{"compound": "KLa₂TaS₄O₂", "space_group": "P1̄", "method": "r2SCAN+D3(BJ)-ATM", "mean electronic relative permittivity": 5.580, "long-wavelength refractive index (mean over directions)": 2.362}
{"compound": "SrPb₂Bi", "space_group": "P4/mmm", "method": "DFT-r2SCAN", "formation energy [eV/atom]": -0.5}
{"compound": "TiSiC₂", "space_group": "P4̄m2", "method": "DFT-PBEsol", "remark": "doubtful: two programs disagree under PBEsol", "lattice thermal conductivity along the c axis at 300 K [W/(m K)]": 48.78}
{"compound": "V₆PdSb", "space_group": "Pm3̄", "method": "MACE-MPA-0 (machine-learned potential)", "lowest optical phonon at the zone centre (negative if imaginary) [cm⁻¹]": 66.42}